Calculated properties

Task: estimate the r²SCAN shifted to the HSE06 gap result for Ba2SrWO6 (No. 12).
Answer: refractive index along the b axis at 589 nm 2.07, refractive index at 589 nm in a direction 14° from the a axis 2.08 and n (λ = 589 nm, E at 21° to c) 2.09

Task: estimate the HSE06 result for Rb3ScNp2Te6 (No. 12).
Answer: calculated band gap 1.3 eV

Q: What does r²SCAN+rVV10 give for Ba3InO (No. 221)?
A: The average atomic basin volume of barium from Bader analysis is 30.3 Å3, the average atomic basin volume of indium from Bader analysis is 56.7 Å3 and the average atomic basin volume of oxygen from Bader analysis is 16.6 Å3.

Q: What does r²SCAN give for Hf2ZrRhAu2Al3 (No. 38)?
A: The heat of formation is -0.8 eV per atom.